Calculated properties

According to PET-OMat-S (machine-learned potential), Ni substituting for Mo in Mo (Im-3m) (1 in 32) has an energy of substitution of 0.82 eV.
According to PBEsol, hexagonal CaMg9Co2 (P6/mmm, hexagonal) has an electronic density of states near the Fermi level (within about 0.4 eV) of 0.712 states/eV per atom.